DFT results

1. α-cristobalite SiO2(101) with 4.9 single silanols per nm², after adding 4.9 HCl per nm², one impact of a neutral 25 eV Ar atom, incident along the normal, aimed at a point 0.1 Å from the highest Si atom, on a line that passes 1.42 Å from Cl 2.3 Å above the top and 0.07 Å from H 0.8 Å above the top, slab at 0 K: r2SCAN molecular dynamics (remark: not checked against measurements; one trajectory, not a mean) exit angle of the HCl (loose before the impact) ejected from the front (from the normal, the lower of its 2 distinct values) 9 degrees, exit angle of the HCl (loose before the impact) ejected from the front (from the normal, the higher of its 2 distinct values) 30 degrees, Ar reflection angle (from the surface normal) 50 degrees, angle between the incident and final velocities of the scattered Ar 130 degrees